Calculated properties

beta-gallium(III) oxide [C2/m], Hg dopant on a Ga site (Hg_Ga) (4-fold site), with 25% mercury by DFT-PBEsol → M_tot per cell 0.996 μ_B, largest on-site spin moment 0.406 μ_B
trigonal InAl2N3 [P3m1], neutral Al-site vacancy (V_Al) (site 3 of 4), cell size N_atoms = 48 by AM05 (remark: doubtful: the moment doesn't fit the electron count, so bands are partly filled on this k-mesh) → M_tot per cell 1.995 μ_B, largest on-site spin moment 0.494 μ_B
trigonal MgZn5O6 [P3m1], neutral Zn-site vacancy (V_Zn) (site 3 of 5), cell size N_atoms = 36 by DFT-PBE (remark: doubtful: the moment doesn't fit the electron count, so bands are partly filled on this k-mesh) → M_tot per cell 1.751 μ_B, largest on-site spin moment 0.314 μ_B
trigonal Ga2SeS [P-3m1], neutral Ga-site vacancy (V_Ga) (next to 1 Ga and 3 Se), cell size N_atoms = 32 by PBE+D4 (remark: doubtful: the moment doesn't fit the electron count, so bands are partly filled on this k-mesh) → M_tot per cell 0.778 μ_B, largest on-site spin moment 0.168 μ_B
orthorhombic YSc2N3 [Immm], C dopant on a N site (C_N) (site 2 of 2), with 16.7% carbon by WC (remark: doubtful) → M_tot per cell 0.001 μ_B, largest on-site spin moment 0.000 μ_B
ReO3-type tungsten(VI) oxide, N dopant on an O site (N_O), with 8.33% nitrogen by DFT-PBE → M_tot per cell 1 μ_B, largest on-site spin moment 0.386 μ_B
GeSi2O6 [C2], Al substituting for Ge, 1 in 4 by DFT-PBEsol → M_tot per cell 1 μ_B, largest on-site spin moment 0.109 μ_B
hexagonal Na3Li3Bi2 [P-6m2], Se dopant on a Bi site (Se_Bi) (next to 2 Li and 9 Na), on 1 of 6 sublattice sites by DFT-PBE (remark: doubtful) → M_tot per cell 0.184 μ_B, largest on-site spin moment 0.003 μ_B
trigonal Ga3Al3PAs5 [P3m1], Sn dopant on an As site (Sn_As) (site 5 of 5), with 6.67% tin by hybrid DFT (HSE06) (remark: doubtful) → M_tot per cell 0.000 μ_B, largest on-site spin moment 0.000 μ_B
HfTiO4 [Cm], Nb substituting for Ti (6-fold site), 25% Nb by DFT-PBE → M_tot per cell 1 μ_B, largest on-site spin moment 0.299 μ_B
rhombohedral LaYAl2O6 [R32], neutral Y-site vacancy (V_Y), cell size N_atoms = 40 by DFT-PBEsol → M_tot per cell 2.954 μ_B, largest on-site spin moment 0.225 μ_B
monoclinic YScTa2O8 [P2], neutral Ta-site vacancy (V_Ta) (site 2 of 2), cell size N_atoms = 24 by DFT (LDA) → M_tot per cell 4.999 μ_B, largest on-site spin moment 0.931 μ_B
monoclinic SnTi2O6 [C2], neutral interstitial H (H_i), cell size N_atoms = 36 by DFT-PBEsol → M_tot per cell 1 μ_B, largest on-site spin moment 0.121 μ_B
Pb3Ti2SnO9 [P4mm], neutral H interstitial, 30-atom cell by DFT-PBEsol (remark: doubtful: the moment doesn't fit the electron count, so bands are partly filled on this k-mesh) → M_tot per cell 0.877 μ_B, largest on-site spin moment 0.188 μ_B
zinc-blende boron phosphide [F-43m], neutral P-site vacancy (V_P), cell size N_atoms = 32 by LAK (remark: doubtful) → M_tot per cell 1 μ_B
hexagonal lanthana [P6/mmm], neutral O-site vacancy (V_O), 30-atom supercell at +2% (0001) epitaxial strain by PBE+D3(BJ) (remark: doubtful: the moment doesn't fit the electron count, so bands are partly filled on this k-mesh) → M_tot per cell 0.943 μ_B, largest on-site spin moment 0.221 μ_B